DFT results

Q: What does r²SCAN give for monoclinic RuGe2 [C2/m]?
A: The distance from ruthenium to the closest atom in its first coordination shell is 2.491 angstrom and the maximum distance from Ru to its first-shell neighbors is 3.091 angstrom.

Task: estimate the r²SCAN result for monoclinic Nb9Fe2Ru [C2/m].
Answer: distance from ruthenium to the closest atom in its first coordination shell 2.764 angstrom and maximum distance from Ru to its first-shell neighbors 2.785 angstrom